DFT results

Within LAK on r2SCAN geometries, a Ga atom (bonded to 4 O; to 5 O without the defect; 2.21 Å from the defect) at an O vacancy (charge +2; the missing O was bonded to 1 In and 2 Ga; nearest metals Ga at 1.9 Å, Ga at 2.2 Å, In at 2.3 Å, Zn at 2.8 Å and Zn at 2.9 Å) in amorphous-phase InGaZnO4 (remark: such values missed their lab check; a learned potential made the glass) is found to have a ⁷¹Ga QCC (C_Q) of 20.5 MHz.